First-principles data

spinel ZnIn2O4 [Fd-3m] was studied in vdW-DF, where its volume equals 13.9 Å³ per atom. Within r2SCAN+D3(BJ)-ATM, BeMgZn2Te4 (beryllium magnesium zinc telluride) [#111] is found to have a volume of 27.8 Å³ per atom. LuSc5N6 [P-3m1] was studied in r2SCAN meta-GGA, where its volume equals 11.7 Å³ per atom. Within r2SCAN meta-GGA, HgTl2PbBr4 (mercury thallium lead bromide) [#12] (-1.5% biaxial strain in the (010) plane) is found to have a volume of 34.1 Å³ per atom. Within DFT (PBEsol), ordered AlAs0.2Sb0.8 [#160] (at 1 GPa) is found to have a volume of 27.5 Å³ per atom. Within PET-OMAD-S+D3(BJ) (machine-learned potential), ClF5 [#36] (remark: doubtful: it relaxed to a cell whose proportions differ from the given one's by over 8%) is found to have a volume of 15.1 Å³ per atom. Within r2SCAN meta-GGA, BaPdPO6 [#149] is found to have a volume of 13.5 Å³ per atom. ordered Sn0.5Si0.5O2 [#65] (at 10 GPa) was studied in rigid-ion Morse (force field), where its volume equals 9.7 Å³ per atom. Ge5SnS5Te [P3m1] was studied in MACE-MPA-0 (machine-learned potential) (remark: doubtful: it relaxed to a cell whose proportions differ from the given one's by over 8%), where its volume equals 23.6 Å³ per atom. Within LDA+SOC, ordered Hg0.25Mg0.75Te [#38] is found to have a volume of 32.5 Å³ per atom. AlGaTe3 [Cc] (-1% biaxial strain in the (100) plane) was studied in DFT (PBEsol), where its volume equals 30.5 Å³ per atom. ZrTiPt2Cu2In2 [P-4m2] was studied in SG4, where its volume equals 16.2 Å³ per atom.